DFT results

formula & theory & remark & decadic logarithm of the reaction rate constant in cm³ per molecule per second at 100 °C in the high-pressure limit & decadic logarithm of the reaction rate constant in cm³ per molecule per second at 200 °C in the high-pressure limit & decadic logarithm of the reaction rate constant in cm³ per molecule per second at 300 °C in the high-pressure limit & decadic logarithm of the reaction rate constant in cm³ per molecule per second at 400 °C in the high-pressure limit \\
\hline
gas-phase protolysis Pt(MeCp)(CH3)3 + CH3OH → Pt(CH3O)(MeCp)(CH3)2 + CH4 & transition-state theory with Eckart tunneling on ωB97M-V//ωB97X-D3(BJ) & this method missed its lab check on rates & -40.0 & -34.8 & -31.3 & -28.8 \\
Zn(C$_{2}$H$_{5}$)$_{2}$ + N$_{2}$H$_{4}$ → Zn(NH$_{2}$NH)(C$_{2}$H$_{5}$) + C$_{2}$H$_{6}$ (gas-phase protonolysis) & transition-state theory with Eckart tunneling on ωB97M-V//ωB97X-D3(BJ) & this method missed its lab check on rates & -27.4 & -24.9 & -23.1 & -21.7 \\